formula  system  method  mean length of the Be atom's bonds to the host (as an adatom) [Å]  mean length of the Be atom's bonds to the host (in the top layer) [Å]
clean (110)-oriented InP surface  reaction Be (adatom) + In (top layer) → Be (top layer) + In (adatom) (incorporation of an adatom), 1.47 nm² supercell  r²SCAN+rVV10  2.28  2.14